Calculations on an H atom (of a hydroxyl; nearest O at 0.977 and 1.86 Å; its O has Zn at 2.04 Å (which has 3 O), Ga at 2.06 Å (5 O), Ga at 2.20 Å (5 O)) at interstitial H (charge -1; as a hydroxyl; nearest metals Ga at 2.2 Å, Zn at 2.4 Å, Ga at 2.4 Å, In at 2.9 Å and Ga at 3.0 Å) in InGaZnO4 in the amorphous phase with HSE06 on r2SCAN geometries (remark: such values missed their lab check, which had only other elements; a learned potential made the glass; metals trap two of the electrons, and in HSE06 such forms are almost never as stable as charge +1; includes a lasting rearrangement of the glass) yield a ²H C_Q of 0.258 MHz and an electric field gradient asymmetry parameter of 0.03.